Simulation summary

Task: estimate the DFT (r2SCAN) result for Cl_i in a supercell of m-HfO2(001) between Ti3AlC(001) electrode slabs (1.9 Å from the terminating plane of the electrode at interface 1, density per area 7.5×10¹³ cm⁻²) (remark: one site in one model).
Answer: Bader electron transfer from the defect to the electrode -0.64, shortest bond length of the Cl atom, to Al 2.250 Å and qB(Cl), the net Bader charge -0.92 e

Q: What does DFT (r2SCAN) give for interstitial Cl in a stack of amorphous HfO2 between TiN(001) electrodes (2.3 Å from the electrode's outer plane at interface 1, 8.6×10¹³ per cm²) (remark: one site in one model; the defect moves or rebonds away from this site)?
A: The Bader electron transfer from the defect to the electrode is -0.42, the shortest bond length of the Cl atom, to Ti is 2.440 Å and the qB(Cl), the net Bader charge is -0.70 e.